First-principles data

Mo₃NbS₈ (P6̄m2), P_S center (site 4 of 4), 12.5% P doping; GFN1-xTB (tight binding); D(E) averaged from about 0.4 eV below to about 0.4 eV above EF 0.547 states/eV per atom